Simulation summary

SiH2I2 adsorbed on Si-terminated CoSi2(111) precovered with 2.7 Me-amd per nm², 1.49 nm² cell, Me-amd: N,N'-dimethylacetamidinate by rev-vdW-DF2 (remark: the layer has a lower arrangement that the search missed) -> length of the longest I-Si bond within the adsorbed species 2.52 Å, length of the Si–H bond in the adsorbed state 1.50 Å